Compound	Space group	System	Theory	Net spin on the atom (in its Voronoi cell) [electrons]	Net s spin on the atom (in its PAW sphere) [electrons]	Net p spin on the atom (in its PAW sphere) [electrons]	Net d spin on the atom (in its PAW sphere) [electrons]
diamond cubic Si	Fd-3m	B on Si's site next to Pt on Si's site, charge 0, spin 1/2, about C3v symmetry, nucleus: Pt with 1 B at 2.16 Å and 3 Si at 2.38 Å, part of the defect, 2.16 Å from the atom with the most spin	HSE06	0.144	0.012	0.026	0.007